First-principles data

## amorphous ternary oxide containing gallium and zinc in a mole ratio of 5 to 1, hydroxyl's O at an O vacancy holding two H (charge +2)
HSE06 ΔSCF on r²SCAN geometries results
remark: a learned potential made the glass
site-to-site variation (1σ) in the O 1s core-level shift across 8 sites: 0.48 eV

## a-In–Ga–Zn–O with cation ratio In:Ga:Zn = 1:1:2, O atom (of those within 4 Å) whose 1s level changes most at interstitial H (charge -1)
LAK ΔSCF on r²SCAN geometries results
remark: not checked against measurements; a learned potential made the glass; some sites include a lasting rearrangement of the glass; most sites probably have a lower form
site-to-site variation (1σ) in the O 1s core-level shift across 33 sites: 0.38 eV

## a-In–Ga–Zn–O with cation ratio In:Ga:Zn = 5:1:3, O atom (of those within 4 Å) whose 1s level changes most at interstitial H (charge -1)
r²SCAN ΔSCF results
remark: not checked against measurements; a learned potential made the glass; some sites include a lasting rearrangement of the glass; most sites probably have a lower form
site-to-site variation (1σ) in the O 1s core-level shift across 24 sites: 0.37 eV